Simulation summary

| compound | symmetry | case | theory | remark | result |
|---|---|---|---|---|---|
| AgCu4AuSn2 | Amm2 | Mg substituting for Ag, 1 in 4 | HSE06 | - | mean density of states in a window of roughly ±0.4 eV centred on EF 0.205 states/eV per atom |
| Y2V2O7 | Fd-3m | - | MS0 | doubtful: the average over energy may be far from the value at the Fermi level itself, and can even change the other way | mean density of states in a window of roughly ±0.4 eV centred on EF 0.122 states/eV per atom |
| orthorhombic MnNiGe | Pnma, #62 | neutral antisite Ge on the Mn sublattice, 24-atom cell | HSE12s | - | mean density of states in a window of roughly ±0.4 eV centred on EF 0.329 states/eV per atom; spin polarization ratio near the Fermi energy -8.27 %; total spin moment ms of the cell 26.72 μ_B; highest spin moment of any atom 4.237 μ_B |
| CsCl-type RuSi | Pm-3m | Ti substituting for Si, 1 in 16 | HSE06 | - | mean density of states in a window of roughly ±0.4 eV centred on EF 0.110 states/eV per atom |